We ran r²SCAN+rVV10 on the reaction SiH4(g) + H* → SiH3* + H2(g) (exchange with a surface group; the molecule's H atom bonds to the surface group's H atom, and the rest of the molecule stays on the surface) at a surface N adatom on H-covered 2×2 AlN(0001) with adsorbed N adatoms (1.00 nm² slab cell) (remark: other bonds change too; the product isn't quite the equation's) and found that its zero-point correction to the reaction energy (from the separated reactants to the separated products) is -0.17 eV.

We ran r²SCAN+rVV10 on the reaction Mg-O + H2O → Mg-OH + H-O of one molecule with one Mg-O bond in MgSiO₃ (amorphous) (for cleavage of one typical Mg–O bond of length 2.35 Å, Mg center bound to 6 O, departing O bound to 1 Si and 3 Mg, angles at O of 79°, 113° and 126° to the bond) (remark: a learned potential made the glass; other bonds change too; the molecule falls apart with no barrier) and found that its zero-point correction to the reaction energy (from the free gas and the empty glass) is 0.11 eV.

We ran r²SCAN+rVV10 on the reaction BH3(g) + H* → BH2* + H2(g) (exchange with a surface group; the two bonds swap partners) at a surface Si atom on hydrogen-passivated silicon (001) 2×1 surface with one buried Ge atom just under the reaction site (2.36 nm² slab cell) (remark: other bonds change too) and found that its zero-point correction to the reaction energy (from the separated reactants to the separated products) is -0.09 eV.

When the reaction Si-Si + H2O → Si-OH + H-Si of one molecule with one Si-Si bond in SiN:H (Si-rich, amorphous, H content 13 at.%, model Si₅₂N₅₆H₁₆) (at one representative 2.58 Å bond, attacked Si coordinated to 3 N and 1 Si, leaving Si coordinated to 3 N and 1 Si at 100°, 117° and 123° to that bond) is calculated with r²SCAN+rVV10 (remark: the glass is a bond-switching model; other bonds change too), the zero-point correction to the reaction energy (from the free gas and the empty glass) is 0.10 eV.

We ran r²SCAN+rVV10 on the ligand transfer F* + HBr → Br* + HF, which hands Br to a top Zr atom (originally bonded to 5 F and 3 O) on fluorinated monoclinic ZrO2(-111), with 18.0 F per nm² (1.33 nm² cell) (remark: the ligand ends on another atom; the starting site has a lower form; the surface is metastable, as it has a lower form) and found that its zero-point correction to the reaction energy (from the separated reactants to the separated products) is 0.05 eV.

We ran r²SCAN+rVV10 on the etch step HCl(g) → Cl (on 2 In) + H (on 1 O) (HCl splitting its H-Cl bond, starting over In and O) on pristine bixbyite In₂O₃(111) (periodic slab with a lateral area of 1.78 nm²) and found that its zero-point correction to the reaction energy (from the separated reactants to the product) is 0.15 eV.

When the etch step *Mo + *O → MoO(g) (the Mo is an adatom, and takes O from the terrace) on Mo(110) with 0.9 O/nm² on the terrace (lateral cell area of 1.12 nm²) is calculated with r²SCAN+rVV10 (remark: the open-shell product is less sure), the zero-point correction to the reaction energy (to the separated products) is -0.05 eV.

We ran r²SCAN+rVV10 on the reaction Y-O + HF → Y-F + H-O of one molecule with one Y-O bond in amorphous Y2Si2O7 (at one 2.22 Å bond picked as typical, with the attacked Y bonded to 7 O, and the leaving O to 1 Si and 2 Y at angles of 100° and 131° to the bond) (remark: a learned potential made the glass; other bonds change too; the molecule falls apart with no barrier; the attacked bond doesn't fully break) and found that its zero-point correction to the reaction energy (from the free gas and the empty glass) is 0.13 eV.

We ran r²SCAN+rVV10 on the reaction La-O + HF → La-F + H-O of one molecule with one La-O bond in La₂O₃ (amorphous) (at one representative 2.46 Å La–O bond, attacked La coordinated by 7 O, leaving O by 4 La at 104°, 106° and 135° to that bond) (remark: a learned potential made the glass; other bonds change too; the molecule falls apart with no barrier) and found that its zero-point correction to the reaction energy (from the free gas and the empty glass) is 0.11 eV.

We ran r²SCAN+rVV10 on the reaction Si-N + HF → Si-F + H-N of one molecule with one Si-N bond in Hf₂Si₂O₅N₂ (amorphous) (attack on Si bonded to 3 O and 1 N, at one 1.69 Å bond chosen for a low-energy TS, the leaving N linked to 1 Si and 3 Hf with angles of 95°, 97° and 138° to that bond) (remark: a learned potential made the glass; other bonds change too; the molecule falls apart with no barrier; the attacked bond doesn't fully break) and found that its zero-point correction to the reaction energy (from the free gas and the empty glass) is 0.09 eV.

When the reaction Hf-O + HF → Hf-F + H-O of one molecule with one Hf-O bond in HfAl₂O₅ (amorphous) (at a typical 2.29 Å bond making Hf–O–Hf angles of 94° and 103°, target Hf bonded to 7 O, leaving O to 3 Hf) is calculated with r²SCAN+rVV10 (remark: a learned potential made the glass; other bonds change too; the molecule falls apart with no barrier), the zero-point correction to the reaction energy (from the free gas and the empty glass) is 0.13 eV.

We ran r²SCAN+rVV10 on the etch step (*Si)GeH2Cl → *SiH + GeHCl(g) (GeHCl leaving) on H-terminated Si(111) (one H per surface Si atom) (periodic slab with a lateral area of 1.15 nm²) and found that its zero-point correction to the reaction energy (to the separated products) is -0.08 eV.

When the reaction O-SiH2(NEt2)* + H → O-SiH2* + HNEt2 (ligand's removal by a hydrogen atom; following O-H* + SiH2(NEt2)2 → O-SiH2(NEt2)* + HNEt2; the grafted Si is bonded to one O of the surface) on alpha-cristobalite SiO₂ (101) surface, single silanol coverage 4.9 /nm² (1.63 nm² slab cell) is calculated with r²SCAN+rVV10, the zero-point correction to the reaction energy (from the separated reactants to the separated products) is 0.17 eV.

We ran r²SCAN+rVV10 on the reaction PH2* → PH* + H* (decomposition of an adsorbed fragment; the group's H moves to a surface Ge atom that is two bonds from its site, and its P atom bonds to a surface Ge atom that is two bonds from its site) at the two atoms of one dimer (Ge-PH2 and Ge-H) on otherwise clean Ge(001)-2×1 under −1.5% in-plane strain (2.48 nm² slab cell) (remark: a state with two lone dangling bonds may have a lower, spin-polarized form) and found that its zero-point correction to the reaction energy is -0.02 eV.

When the ligand transfer F* + TiCl4 → Cl* + TiFCl3, which hands Cl to a top La atom (originally bonded to 9 F) on (0001) LaF₃ (lateral cell area of 1.33 nm²) is calculated with r²SCAN+rVV10 (remark: other bonds change too), the zero-point correction to the reaction energy (from the separated reactants to the separated products) is 0.01 eV.

We ran r²SCAN+rVV10 on the reaction Si-O + H2O → Si-OH + H-O of one molecule with one Si-O bond in Si₂N₂O (amorphous) (single typical site: bond length 1.64 Å, Si under attack with 1 O and 3 N neighbors, departing O with 2 Si neighbors and a bond angle of 128°) (remark: a learned potential made the glass; other bonds change too; the attacked bond doesn't fully break) and found that its zero-point correction to the reaction energy (from the free gas and the empty glass) is 0.13 eV.